Computed values

We ran DFT (LDA) on NbRu3O8 (space group Cmmm) (-4.5% axial strain in the [100] direction) and found that its D(E) averaged from about 0.4 eV below to about 0.4 eV above EF is 0.582 states/eV per atom.
When AuPdSn2 (space group P3m1) is calculated with SCAN, the D(E) averaged from about 0.4 eV below to about 0.4 eV above EF is 0.359 states/eV per atom.
When RuCoIrNiSi8 (space group Pmm2) is calculated with RPBE, the D(E) averaged from about 0.4 eV below to about 0.4 eV above EF is 0.354 states/eV per atom.
When CoNi3Si8 (space group R-3m) (biaxially strained by -0.5% in the (0001) plane) is calculated with DFT-PBE, the D(E) averaged from about 0.4 eV below to about 0.4 eV above EF is 0.230 states/eV per atom, the E_strain is 0.641 meV atom⁻¹ and the mean in-plane stress σ∥ (positive = tensile) is -1.503 GPa.
We ran DFT (LDA) on W2Sn2S3Se5 (space group P3m1) and found that its D(E) averaged from about 0.4 eV below to about 0.4 eV above EF is 0.302 states/eV per atom.
We ran DFT-r2SCAN on Fe5B2Si (space group I4/mcm) and found that its D(E) averaged from about 0.4 eV below to about 0.4 eV above EF is 0.537 states/eV per atom, its spin polarization ratio near the Fermi energy is -39.40 % and its max. atomic spin moment ms is 2.587 Bohr magnetons.
We ran DFT-r2SCAN on Pt3Pd4NiSi8 (space group Pm) and found that its D(E) averaged from about 0.4 eV below to about 0.4 eV above EF is 0.240 states/eV per atom.
When HfPb5C3Ge3 (space group P3m1) (under 2 GPa) is calculated with DFT-PBE, the D(E) averaged from about 0.4 eV below to about 0.4 eV above EF is 0.458 states/eV per atom.
We ran PBE+D3(BJ) on VWMo2S8 (space group P3m1) (keeping the NbWMo2S8 lattice) and found that its D(E) averaged from about 0.4 eV below to about 0.4 eV above EF is 0.151 states/eV per atom, its spin polarization ratio near the Fermi energy is -25.48 % and its max. atomic spin moment ms is 0.763 Bohr magnetons.
When Pd5NiTe6 (space group P-3m1) (-1.5% axial strain in the [0001] direction) is calculated with WC, the D(E) averaged from about 0.4 eV below to about 0.4 eV above EF is 0.583 states/eV per atom.
When SnSi5C4Ge2 (space group Pmm2) is calculated with DFT-PBE, the D(E) averaged from about 0.4 eV below to about 0.4 eV above EF is 0.155 states/eV per atom.
When HfZr2TiN4 (space group Cmme) is calculated with BLYP, the D(E) averaged from about 0.4 eV below to about 0.4 eV above EF is 0.395 states/eV per atom and the energy relative to the I4/mmm ordering is -4.959 meV atom⁻¹.
When YRu2 (space group P63/mmc) is calculated with DFT-PBEsol, the D(E) averaged from about 0.4 eV below to about 0.4 eV above EF is 1.097 states/eV per atom.
When In3Cu5O4 (space group Cm) (biaxially strained by -2% in the (010) plane) is calculated with DFT (LDA) (remark: doubtful: the average over energy may be far from the value at the Fermi level itself, and can even change the other way), the D(E) averaged from about 0.4 eV below to about 0.4 eV above EF is 0.190 states/eV per atom.
When Re4S3Se3Te2 (space group Pm) is calculated with DFT (LDA), the D(E) averaged from about 0.4 eV below to about 0.4 eV above EF is 0.303 states/eV per atom.
We ran DFT-r2SCAN on SrLaCuO4 (space group Cmcm) and found that its D(E) averaged from about 0.4 eV below to about 0.4 eV above EF is 0.246 states/eV per atom and its energy relative to the I4mm ordering is 2.347 meV atom⁻¹.